formula & space group & system & functional & remark & result \\
\hline
In9AlGa2Te3Se9 & P31m & - & r²SCAN+D3(BJ)-ATM+SOC & doubtful: it includes the strain energy of another functional's geometry & enthalpy of formation -0.60 eV per atom \\
SnGeO4 & I-4m2 & Bi substituting for Sn, 1 in 5 & LDA & doubtful: the moment doesn't fit the electron count, so bands are partly filled on this k-mesh & net spin magnetization integrated over the cell 0.590 μ_B; maximum local spin moment 0.175 μ_B \\